Simulation summary

Compound, Case, Functional, Remark, Result
Si-terminated PtSi(011) surface with one Si atom at 3.1 Å depth replaced by Ag, b < a < c setting, BEEF-vdW on rescaled rev-vdW-DF2 geometries, the same calculation in rev-vdW-DF2 missed its lab check on pure metals, reaction energy ΔE for host + Ag(s) → Ag-substituted host + Si(s) 1.27 eV; segregation energy relative to the equivalent site 5.1 Å below the surface (negative if this site is favored) 0.09 eV
a-Al2O3 with an OH site density of 7.2 sites/nm², "tricarbonyl(cycloheptatriene)molybdenum adsorbed on a full inhibitor layer of acetic acid (bound by AcOH + OH* → C2H3O2* + H2O; 5.4 per nm²), 1.11 nm² supercell", r²SCAN+rVV10, one patch of a glass that a learned potential made; the reference layer relaxed to a lower form; the slab has a lower form, "closest H···O contact, H of the molecule to O of an inhibitor 2.38 Å; precursor Mo height above the top non-hydrogen atom of the undisturbed layer 2.5 Å; net molecular charge in the adsorbed state (Bader partitioning) -0.01 e"